L21 MgNi2Sb was studied in DFT (r2SCAN), where its formation energy equals -0.20 eV per atom.

Cu3P2O8 (R3) was studied in HSEsol (remark: not the ground state; doubtful), where its calculated widest gap near the Fermi level equals 3.234 eV.

Within r2SCAN+SOC, the (110) surface of Ti2WRu (P4/mmm) (8.7 Å film) is found to have a surface energy of 2.81 J/m².

BaCl4Pb(101) (P4/mmm) (12.2 Å film) was studied in hybrid DFT (HSE06), where its calculated smallest direct gap equals 4.577 eV.

Within DFT (r2SCAN), Al4CuNi5 (P4/mmm) is found to have a lattice constant a of 2.878 Å, a lattice constant c of 13.95 Å, a density of 6.683 g/cm³, a mean distance to the nearest neighbour of 2.460 Å and a shortest distance between two atoms of 2.435 Å.

Br6Li2U (C2/m) was studied in HISS, where its net magnetic moment equals 0.22 μB per atom.

Within DFT-LDA, Al4CuIr2(10-11) (R-3m) (10.8 Å film) is found to have a density of states within about 0.2 eV of the Fermi level of 0.387 states/eV per atom.

Within DFT (PBEsol), NiAs-type CuSn is found to have a density of states within about 0.4 eV of the Fermi level of 0.324 states/eV per atom.

CaO6RaSbSc (F-43m) was studied in hybrid DFT (HSE06), where its formation energy equals -2.69 eV per atom.

A substitutional F impurity at the O site (site 2 of 3) in Cu2O5Sr3 (Immm) (1 in 25) was studied in DFT (PBEsol), where its substitution energy equals -1.62 eV.

The (101) surface of PdAgSn4 (P4/mmm) (7.6 Å film) was studied in HISS (remark: doubtful: it includes the strain energy of another functional's geometry), where its surface energy equals 0.48 J/m².

Within r2SCAN+D3(BJ)-ATM, a neutral vacant Ba site in Ba2O6SnZr (P4/mmm) (30-atom cell) is found to have a net spin moment of the cell of 2 μB and a largest spin moment on one atom of 0.157 μB.

A neutral vacant O site (site 1 of 3) in MnNaO6Si2 (C2/c) (40-atom cell, from the pure elements) was studied in DFT (PBEsol), where its formation energy equals 5.09 eV.

Within DFT (PBEsol), a neutral He interstitial defect in AlAuHf (P31m) (27-atom cell) is found to have a density of states within about 0.4 eV of the Fermi level of 0.427 states/eV per atom.

A neutral Al-on-Nb antisite in NbMnFeAl (F-43m) (32-atom cell, from the pure elements) was studied in PET-OMat-S (machine-learned potential), where its formation energy equals 0.18 eV.

Within r2SCAN-L, a neutral P-on-Ga antisite (site 3 of 3) in Ga3Al2N4P (Cm) (30-atom cell, from the pure elements) (remark: doubtful: it includes the strain energy of another functional's geometry) is found to have a formation energy of 2.75 eV.

Within DFT (PBEsol), Ba2Bi(100) (I4/mmm) (5.2 Å film) is found to have a density of states within about 0.2 eV of the Fermi level of 1.624 states/eV per atom.

Within DFT (PBEsol), In substituting for Hf (next to 2 S, 2 Se and 2 Te) in Hf2S2SeTe (Pm) (1 in 8) is found to have a calculated gap between filled and empty levels of 0.000 eV.

BiTi3 (C2) was studied in rev-vdW-DF2, where its density of states within about 0.4 eV of the Fermi level equals 1.127 states/eV per atom.

Within DFT (PBEsol), a neutral vacant Pt site (site 2 of 3) in Ga3La2Pt4Zn (P-4m2) (30-atom cell) is found to have a density of states within about 0.4 eV of the Fermi level of 0.600 states/eV per atom.

As2La5SSc (Cm) was studied in SevenNet-l3i5 (machine-learned potential) (remark: doubtful: it relaxed to a cell whose proportions differ from the given one's by over 8%), where its bulk modulus equals 44 GPa.

Within DFT (r2SCAN), a (10-10)-oriented slab of Fe2Ge (about 11 Å thick) is found to have a net magnetic moment of 1.59 μB per atom.

Within DFT (r2SCAN), a neutral vacant Mo site (site 4 of 5) in Mo10Ta (C2/m) (33-atom cell) is found to have a mean outward shift of the defect site's first shell of neighbours of -0.027 Å and a largest shift of a host atom of 0.083 Å.

Al3C4GaLu4 (Cm) was studied in PET-MAD-S 1.6 (machine-learned potential), where its volume equals 15.1 Å³ per atom.

CHfNTi(110) (P4/mmm) (11.0 Å film) was studied in DFT (PBEsol), where its surface energy equals 1.71 J/m².

C2GaSTi4 (P-6m2) was studied in vdW-DF2, where its density of states within about 0.4 eV of the Fermi level equals 0.370 states/eV per atom.

Within hybrid DFT (HSE06), AgAlMg2Se4(100) (I-42m) (11.9 Å film) is found to have a calculated band gap of 2.05 eV.

A neutral vacant Sb site (site 1 of 2) in BiGaSb2Te6 (P1) (30-atom cell, from the pure elements) was studied in DFT-LDA (remark: doubtful: it includes the strain energy of another functional's geometry), where its formation energy equals 1.43 eV.

Co6Cu (C2/m) was studied in hybrid DFT (HSE06), where its density of states within about 0.4 eV of the Fermi level equals 0.305 states/eV per atom, its spin polarisation near the Fermi level equals -32.71 % and its largest spin moment on one atom equals 2.113 μB.

Within hybrid DFT (HSE06), the (10-10) surface of Zr6PdTe2 (P-62m) (13.3 Å film) (remark: doubtful: it includes the strain energy of another functional's geometry) is found to have a surface energy of 1.42 J/m².

As substituting for V in YVO4 (I41/amd) (1 in 8) was studied in AM05 (remark: doubtful: it includes the strain energy of another functional's geometry), where its substitution energy equals 3.81 eV.

Na3S4Ta(100) (I-42m) (15.4 Å film) was studied in hybrid DFT (HSE06), where its calculated smallest direct gap equals 2.808 eV.